First-principles data

Calculations on LaPtSi (I41md) with r2SCAN+rVV10 yield a bulk modulus of 118 GPa. Calculations on Al₃NiO₅ (Pmmm, orthorhombic) with r2SCAN+U yield a bulk modulus of 180 GPa. Calculations on AlCr₂Ru₃ (P-3m1, trigonal) with DFT (PBEsol) yield a bulk modulus of 249 GPa. With DFT (r2SCAN), we obtain for CuO₂V (R-3m, rhombohedral) a bulk modulus of 167 GPa. Calculations on Al₃BO₆ (Pnma, orthorhombic) with DFT (r2SCAN) yield a bulk modulus of 230 GPa. With DFT (r2SCAN), we obtain for CrTi3N4 (Pm-3m) a bulk modulus of 284 GPa. With DFT (r2SCAN), we obtain for NaNi₄O₈ (C2/m, monoclinic) a bulk modulus of 66 GPa. Calculations on B₄CoFe₂Mn (Pm, monoclinic) with DFT (r2SCAN) yield a bulk modulus of 215 GPa. With DFT (r2SCAN), we obtain for As₂₅Ga₂₇N₂ (P1, triclinic) a bulk modulus of 76 GPa. Calculations on Al₂B₂MnMo₂ (Cmmm, orthorhombic) with DFT (r2SCAN) yield a bulk modulus of 190 GPa. Calculations on Mo₂N₃Ni (P6₃/mmc, hexagonal) with DFT (r2SCAN) yield a bulk modulus of 298 GPa. Calculations on CdMg₂S₂Se (Cmc2₁, orthorhombic) with r2SCAN+rVV10 yield a bulk modulus of 58 GPa.